When the (001) face of InSn2 in I4/mmm (14.7 Å film) is calculated with r²SCAN+rVV10+SOC, the vacuum work function is 4.2 eV.

We ran PBEsol+SOC on the (100) face of Cl4CrRb2 in I4/mmm (5.0 Å film) and found that its total magnetic moment per atom is 0.6 μB/atom.